At the non-SCC DFTB+LJ (tight binding) level, triclinic C₃₀H₃₂N₂O₂ in P1̄ (at 4 GPa) shows a theoretical E_gap of 1.1 eV. At the vdW-DF-cx level, tetragonal cesium tin telluride (CsSnTe₂) in I4/mcm shows a theoretical E_gap of 0.0 eV. According to DFT (PBEsol), orthorhombic Zn₃STe₂ in Imm2 has a theoretical E_gap of 1.0 eV. According to v2-sregTM, cubic ordered Nb₃In₀.₅Ga₀.₅ in Pm3̄ (+1.2% uniaxial strain along [111]) has a theoretical E_gap of 0.0 eV. At the HSE06 hybrid DFT level, trigonal cesium mercury thallium chloride (CsHgTlCl₆) in P312 (+2% uniaxial strain along [11-20]) shows a theoretical E_gap of 3.3 eV. According to r²SCAN+SOC, rhombohedral COTe in R3m (+1% uniaxial strain along [11-20]) has a theoretical E_gap of 3.2 eV. According to PBEsol+D3(BJ), monoclinic C₁₀H₆B₂F₄N₄ in C2/m has a theoretical E_gap of 3.9 eV. According to HSE06@PBE, monoclinic ordered WSe₁.₂₅Te₀.₇₅ in Cm (+3.6% uniaxial strain along [010]) has a theoretical E_gap of 1.2 eV.